Simulation summary

Si(100)-(2×1):F with one F per dimer Si atom, one impact of a neutral 25 eV Cl atom, incidence normal to the surface, impact site 0.1 Å from the uppermost Si atom, passing 0.59 Å from F sitting 1.5 Å above the top and 0.10 Å from Si sitting at the top, target at 0 K, depths relative to the host's topmost atom, positive down by r2SCAN molecular dynamics (remark: one trajectory, not a mean) → kinetic energy of the projectile (at 0.8 fs) 25.12 eV, kinetic energy of the projectile (at 6.2 fs) 25.08 eV, kinetic energy of the projectile (at 11.6 fs) 24.33 eV, kinetic energy of the projectile (at 17.3 fs) 19.10 eV, kinetic energy of the projectile (at 21 fs) 13.40 eV, kinetic energy of the projectile (at 25.3 fs) 9.41 eV